a regular Si atom (as a self-trapping site) near the interface of HfO2/SiO2 on Si(001) (model 2) (1.6 Å into the amorphous SiO2 from interface 3, the second interface of SiO2 with HfO2, at a site bonded to 4 O, Fermi level at the VBM of Si) was studied in r2SCAN (remark: one site in one model; not checked against measurements), where its formation energy from the neutral site as built (charge 0) equals 0.00 eV.